Computed values

Crystal  Functional  Result
SiO$_2$(1 nm)/HfO$_2$(2.2 nm)/MoC heterostructure whose capping plane includes 2 Y and whose contact plane includes 3 Ta and 1 Ti atoms  VASP (PBE)  V$_{th}$ 0.0480 V; log10 of the gate leakage current density -6.25 A/cm²; effective work function 4.28 eV
NbN/HfO$_2$ (1.4 nm)/SiO$_2$ (0.87 nm) stack with 3 N in the O plane, 4 Hf in the contact plane and 1 B in the second plane  drift-diffusion with the PBEsol barrier (HSE06 oxide band edges)  V$_{th}$ -0.432 V; channel sheet charge density 17.3 10¹²/cm²
TiC/HfO$_2$ (1.8 nm)/SiO$_2$ (0.7 nm) gate stack with 3 vacancies in the oxygen plane, 4 vacancies in the contact plane and 4 N in the second plane  Ours   (r2SCAN)  V$_{th}$ -0.269 V; log10 of the gate leakage current density -1.50 A/cm²; channel sheet charge density 15.8 10¹²/cm²; effective work function 3.94 eV
TaC electrode on a bilayer dielectric of 2.1-nm-thick HfO$_2$ and 0.5-nm-thick SiO$_2$ with 3 nitrogen atom(s) in the oxygen plane and 3 ruthenium atom(s) in the contact plane  VASP (PBE)  V$_{th}$ 0.286 V; log10 of the gate leakage current density -4.00 A/cm²; effective work function 4.48 eV
TiN electrode on 2.1-nm-thick HfO$_2$ and 0.7-nm-thick SiO$_2$ with 2 Al and 1 Zr atoms in the capping plane plus 3 oxygen-plane and 4 contact-plane vacancies  Ours   (PBE)  V$_{th}$ 0.525 V; log10 of the gate leakage current density -6.53 A/cm²; channel sheet charge density 2.32 10¹²/cm²; effective work function 4.73 eV; ideal work of separation 7.10 J/m²
HfN gate on the HfO$_2$/SiO$_2$ bilayer dielectric (2.2 nm/0.7 nm) with 1 carbon and 2 nitrogen atoms incorporated in the oxygen plane and 1 aluminum atom(s) in the cap plane  Ours   (PBE)  V$_{th}$ 0.0953 V; log10 of the gate leakage current density -4.74 A/cm²; effective work function 4.31 eV; ideal work of separation 7.61 J/m²
ZrN on 1.8 nm HfO2 and 0.7 nm SiO2, cap plane with 1 Al and 2 Zr, oxygen plane with 3 vacant, contact plane with 4 vacant  VASP (PBE)  V$_{th}$ 0.268 V; log10 of the gate leakage current density -3.75 A/cm²; channel sheet charge density 6.54 10¹²/cm²; effective work function 4.47 eV
WC electrode on a bilayer dielectric of 2.3-nm-thick HfO$_2$ and 0.7-nm-thick SiO$_2$ with 3 nitrogen atom(s) in the oxygen plane  drift-diffusion with the PBEsol/HSE06 barrier  V$_{th}$ 0.122 V